At the DFT-r2SCAN level, RuPt6Ni (P4/mmm) shows a calculated band gap Eg of 0.0 eV.
According to DFT-r2SCAN, PbZn2O3 (Immm) (at the lattice parameters of BaZn2O3) has a polycrystalline shear modulus in the Voigt-Reuss-Hill approximation of 39.58 GPa, an aggregate Young's modulus Y (VRH) of 106.0 GPa, a Hill-averaged Poisson ratio of 0.339, a longitudinal sound velocity vl (polycrystalline) of 4.492 km/s and a shear sound speed (polycrystalline) of 2.218 km/s.
At the SevenNet-0 (machine-learned potential) level, Ca2ZrO2Se2 (I4/mmm) (remark: without LO-TO splitting) shows a highest-frequency Γ mode without LO–TO splitting of 445 cm-1.
At the DFT-HSE06 level, rubidium thioarsenate (I-43m) shows an electron effective mass m* of 0.50 m0.
At the PET-OMat-S (machine-learned potential) level, Sr3RuO6 (C2/m) (-1.5% [100] uniaxial strain) shows a total energy per atom referenced to zero strain of 1.417 meV per atom and an axial stress under uniaxial loading (tensile positive) of -2.012 GPa.
According to DFT-r2SCAN, W2RuCo5 (Amm2) has an electronic DOS in a window of about ±0.2 eV centered on the Fermi energy of 0.847 states/eV per atom.
At the TM level, C20H12F2N4O4 (C2/c) (remark: doubtful) shows an electron effective mass m* of 7.64 m0.
Experiment gives ZnGeAs2 (I-42d) at ambient pressure a transverse speed of sound of 2.73 km/s and a Debye temperature of 263 K (from elastic constants). At the DFT-r2SCAN level, chalcopyrite ZnGeAs2 (I-42d) (at 0.5 GPa) shows a C33 of 114.0 GPa, a C44 of 58.43 GPa, a Hill-averaged Poisson ratio of 0.246, a longitudinal sound velocity vl (polycrystalline) of 4.991 km/s, a shear sound speed (polycrystalline) of 2.898 km/s and a θD from elastic constants of 340.1 K.